First-principles data

InBiSe₂ (R3̄m, #166) was studied in r²SCAN+rVV10, where its Bi 6s PDOS per atom integrated over occupied states equals 2.0, its occupied Bi 6s band center relative to the Fermi level equals -11.14 eV, its Bi 6p PDOS per atom integrated over occupied states equals 2.4, its In 5s PDOS per atom integrated over occupied states equals 1.7, its occupied In 5s band center relative to the Fermi level equals -3.84 eV and its In 5p PDOS per atom integrated over occupied states equals 1.2.

Within r²SCAN, CrAu₂FeS₄ (P3̄m1, #164) is found to have a Fe 3d PDOS per atom integrated over occupied states of 6.6, a centre of gravity of the occupied Fe 3d states with respect to the top of the valence band of -2.06 eV, an Au 5d PDOS per atom integrated over occupied states of 9.6, a centre of gravity of the occupied Au 5d states with respect to the top of the valence band of -3.47 eV, a Cr 3d PDOS per atom integrated over occupied states of 4.7 and a centre of gravity of the occupied Cr 3d states with respect to the top of the valence band of -2.56 eV.

Within r²SCAN, MgCuBiS₃ (P2₁/m, #11) is found to have a Bi 6s PDOS per atom integrated over occupied states of 2.0, a centre of gravity of the occupied Bi 6s states with respect to the top of the valence band of -11.32 eV, a Bi 6p PDOS per atom integrated over occupied states of 2.1, a Cu 3d PDOS per atom integrated over occupied states of 9.7, a centre of gravity of the occupied Cu 3d states with respect to the top of the valence band of -2.43 eV and a S 3p PDOS per atom integrated over occupied states of 5.0.

Co₄HfSc (F4̄3m, #216) was studied in r²SCAN, where its Sc 3d PDOS per atom integrated over occupied states equals 2.0, its occupied Sc 3d band center relative to the Fermi level equals -2.32 eV, its Hf 5d PDOS per atom integrated over occupied states equals 3.2, its occupied Hf 5d band center relative to the Fermi level equals -2.62 eV, its Co 3d PDOS per atom integrated over occupied states equals 7.8 and its occupied Co 3d band center relative to the Fermi level equals -2.42 eV.

BaOsP₂O₈ (C2/m, #12) was studied in r²SCAN, where its Ba 5p PDOS per atom integrated over occupied states equals 6.0, its centre of gravity of the occupied Ba 5p states with respect to the top of the valence band equals -12.32 eV, its Os 5d PDOS per atom integrated over occupied states equals 5.6, its centre of gravity of the occupied Os 5d states with respect to the top of the valence band equals -3.69 eV, its P 3p PDOS per atom integrated over occupied states equals 1.0 and its centre of gravity of the occupied P 3p states with respect to the top of the valence band equals -7.19 eV.

Li2Pb3ZrSe6 (C2/m) was studied in r²SCAN+rVV10, where its Pb 6s PDOS per atom integrated over occupied states equals 1.9, its centre of gravity of the occupied Pb 6s states with respect to the top of the valence band equals -7.83 eV, its Pb 6p PDOS per atom integrated over occupied states equals 1.6, its Zr 4d PDOS per atom integrated over occupied states equals 2.6, its Se 4p PDOS per atom integrated over occupied states equals 4.7 and its centre of gravity of the occupied Se 4p states with respect to the top of the valence band equals -2.93 eV.

Within r²SCAN, Al₄Sb₂O₉ (Pbam, #55) is found to have an O 2p PDOS per atom integrated over occupied states of 5.1 and a centre of gravity of the occupied O 2p states with respect to the top of the valence band of -3.29 eV.

Within r²SCAN, AlMn₂CrC (P4/mmm, #123) is found to have a Cr 3d PDOS per atom integrated over occupied states of 5.2, an occupied Cr 3d band center relative to the Fermi level of -1.86 eV, a Mn 3d PDOS per atom integrated over occupied states of 5.6, an occupied Mn 3d band center relative to the Fermi level of -2.71 eV, an Al 3p PDOS per atom integrated over occupied states of 2.5 and an occupied Al 3p band center relative to the Fermi level of -3.08 eV.

NbKOBr₄ (C2, #5) was studied in r²SCAN+rVV10, where its K 3p PDOS per atom integrated over occupied states equals 6.0, its centre of gravity of the occupied K 3p states with respect to the top of the valence band equals -11.90 eV, its Nb 4d PDOS per atom integrated over occupied states equals 3.0, its centre of gravity of the occupied Nb 4d states with respect to the top of the valence band equals -3.08 eV, its O 2p PDOS per atom integrated over occupied states equals 4.7 and its centre of gravity of the occupied O 2p states with respect to the top of the valence band equals -3.31 eV.

Within r²SCAN, In₃Rh₄Nb (I4/mmm, #139) is found to have a Nb 4d PDOS per atom integrated over occupied states of 3.9, an occupied Nb 4d band center relative to the Fermi level of -3.50 eV, a Rh 4d PDOS per atom integrated over occupied states of 8.4, an occupied Rh 4d band center relative to the Fermi level of -2.89 eV, an In 5s PDOS per atom integrated over occupied states of 1.0 and an occupied In 5s band center relative to the Fermi level of -7.12 eV.

CuLi₅F₈ (R3̄m, #166) was studied in r²SCAN, where its Cu 3d PDOS per atom integrated over occupied states equals 8.7, its centre of gravity of the occupied Cu 3d states with respect to the top of the valence band equals -3.33 eV, its F 2p PDOS per atom integrated over occupied states equals 5.7 and its centre of gravity of the occupied F 2p states with respect to the top of the valence band equals -1.71 eV.

Within r²SCAN+rVV10, Ba₂SiSe₄ (P2₁/c, #14) is found to have a Ba 5p PDOS per atom integrated over occupied states of 6.0, a centre of gravity of the occupied Ba 5p states with respect to the top of the valence band of -12.38 eV, a Si 3p PDOS per atom integrated over occupied states of 2.3, a Se 4p PDOS per atom integrated over occupied states of 5.0 and a centre of gravity of the occupied Se 4p states with respect to the top of the valence band of -1.72 eV.